Calculated properties

* SnPbAuI<sub>7</sub> (No. 1): PBEsol Hill shear modulus 8.19 GPa, E<sub>Hill</sub> 20.61 GPa, highest Γ-point phonon frequency of the simulation cell 186.9 cm^-1, mixing enthalpy with respect to P-1 Pb<sub>2</sub>AuI<sub>7</sub> and P-1 Sn<sub>2</sub>AuI<sub>7</sub> 0.020 meV atom⁻¹, Hill-averaged Poisson ratio 0.258, v<sub>L</sub> (polycrystal) 2.000 km/s
* AlBNP (No. 25), -3% equibiaxial strain in (010): r²SCAN-L calculated band gap 0.0 eV
* NiAs-type BaO: r²SCAN cell parameter a 3.785 angstrom, c-axis lattice parameter 6.615 angstrom, density 6.204 g cm⁻³, ⟨d<sub>NN</sub>⟩ 2.740 angstrom, closest interatomic contact involving barium 2.740 angstrom; vs experimental value: BaO (rock salt, Fm-3m): density = 5.992 g/cm³ (298 K, X-ray density)
* ordered Mg<sub>0.5</sub>Cd<sub>0.5</sub>SnP<sub>2</sub> (No. 82): PBEsol (remark: without LO-TO splitting) highest phonon wavenumber at q = 0 (without LO–TO splitting) 360 cm^-1
* CaSnAs<sub>2</sub> (No. 122): AK13 direction-averaged hole mass m<sub>h</sub> (harmonic mean) 0.830 mₑ
* CsMgSbBr<sub>6</sub> (No. 149): r²SCAN mean atomic volume 40 Å3/atom
* ordered Mg<sub>0.5</sub>Zn<sub>0.5</sub>Hf<sub>0.5</sub>Ti<sub>0.5</sub>N<sub>2</sub> (No. 10): N12 (remark: doubtful) m<sub>e</sub>* 0.49 mₑ
* ScPdCdZn (No. 216): HSE06 (remark: without LO-TO splitting) highest phonon wavenumber at q = 0 (without LO–TO splitting) 227 cm^-1